DFT results

[PBEsol ΔSCF on r2SCAN+rVV10 geometries] bare θ-TaN(0001), ending in Ta, surface Ta atom (bonded to H and 3 N, and to 2 C and S of the adsorbate; 0.1 Å above the adsorbate-free surface's top heavy atom) beside reacted EtSH (split into C2H5 (on Ta), S (on Ta) and H (on Ta)), adsorbed at a surface density of 1.12 × 10¹⁴ per cm² (remark: its lab check passed, but had no case like this; the surface is metastable, as it has a lower form; its calibration, in a metal, may not carry over; other products may be lower): core-level Ta 4f7/2 binding energy (from the Fermi level, calibrated to one measured line) = 23.15 eV